First-principles data

Within PBEsol, Li₄Sr₂AsPH₂ [Amm2] is found to have a compression modulus of 41 GPa.